Calculations on F on C's site next to Mg on Si's site in 4H-SiC (space group P63mc) (4H polytype, charge -1, on the C site with 4 Si at 1.89 Å and the Si site with 4 C at 1.89 to 1.90 Å, atom: Mg with 1 F at 1.90 Å and 3 C at 2.06 Å, part of the defect) with r²SCAN ΔSCF (remark: such values missed their lab check, which had only other elements; the frozen core may make Mg's shifts 10 to 20% too large) yield a Mg 2p BE shift referenced to the magnesium-on-silicon defect with charge -2 of 1.17 eV, an initial-state Mg 2p binding-energy shift with respect to the Mg_Si defect with charge -2 of 1.04 eV and a final-state component of the Mg 2p CLS (vs. Mg_Si with q = -2) of 0.13 eV. Calculations on scandium on the gallium site neighboring magnesium on the gallium site (Sc(Ga)–Mg(Ga)) in GaN (charge -1, atom: Mg with 4 N at 2.03 Å, part of the defect) with r²SCAN ΔSCF (remark: such values missed their lab check, which had only other elements; the frozen core may make Mg's shifts 10 to 20% too large) yield a Mg 2p BE shift referenced to the magnesium-on-gallium defect with charge -1 of 0.01 eV, an initial-state Mg 2p binding-energy shift with respect to the Mg_Ga defect with charge -1 of 0.04 eV and a final-state component of the Mg 2p CLS (vs. Mg_Ga with q = -1) of -0.03 eV.